Calculated properties

MACE-MPA-0 (machine-learned potential) gives Rh2Co4CuAl7 (Amm2) (+5.4% shear strain between [100] and [010]) an E_strained − E_unstrained of 13.81 meV per atom and a shear component of the stress tensor of 6.636 GPa.
DFT (PBEsol) predicts that In3GaTe2Se2 (F222) (+2% uniaxial strain along [001], other dimensions held) has an E_strained − E_unstrained of 1.194 meV per atom and a uniaxial stress (tension positive) of 0.902 GPa.
r²SCAN+rVV10 gives WMoS2Te2 (P-6m2, #187) (+1.6% biaxial strain parallel to (0001), zero out-of-plane strain) an E_strained − E_unstrained of 6.819 meV per atom and an average in-plane stress (tensile positive) of 3.175 GPa.
DFT (PBE) gives Si2GeN4 (P2_1/m, #11) (+1% [100] uniaxial strain) (remark: doubtful: it includes the strain energy of another functional's geometry) an E_strained − E_unstrained of -1.802 meV per atom.
MACE-MPA-0+D3(BJ) (machine-learned potential) gives a sheet of Hf2ZrS2Se4 (+1% biaxial strain in its plane) an E_strained − E_unstrained of 1.959 meV per atom and an average in-plane stress σ2D (+ tensile, − compressive) of 0.769 N/m.
BLYP gives MgScS2I (I-4m2, #119) (biaxially strained by -1.5% in the (001) plane) an E_strained − E_unstrained of 2.200 meV per atom and an average in-plane stress (tensile positive) of -0.798 GPa.
GFN1-xTB (tight binding) predicts that Bi2Te3 (bismuth telluride) (R-3m, #166) (biaxially strained by +2.4% in the (0001) plane) has an E_strained − E_unstrained of 4.610 meV per atom and an average in-plane stress (tensile positive) of 1.015 GPa.
r²SCAN0 predicts that CaMgCl4 (calcium magnesium chloride) (C2/m, #12) (+1% [010] uniaxial strain) (remark: doubtful: it includes the strain energy of another functional's geometry) has an E_strained − E_unstrained of 0.044 meV per atom.
DFT-LDA gives ZnO (zinc oxide) (P4/mmm, #123) (-3% biaxial strain parallel to (001), zero out-of-plane strain) an E_strained − E_unstrained of 50.07 meV per atom and an average in-plane stress (tensile positive) of -21.74 GPa.
SevenNet-0+D3(BJ) (machine-learned potential) gives BaSrCuO3 (Imm2) (-1% biaxial strain in the (001) plane) an E_strained − E_unstrained of 1.605 meV per atom and an average in-plane stress (tensile positive) of -1.673 GPa.
MACE-MPA-0 (machine-learned potential) gives Pt7NiGe3Si5 (Pm, #6) (biaxially strained by +2.4% in the (001) plane) an E_strained − E_unstrained of 11.16 meV per atom and an average in-plane stress (tensile positive) of 4.561 GPa.
MACE-MPA-0 (machine-learned potential) predicts that gamma-TiH (P4_2/mmc, #131) (biaxially strained by +1.2% in the (001) plane) has an E_strained − E_unstrained of 0.846 meV per atom and an average in-plane stress (tensile positive) of 1.099 GPa.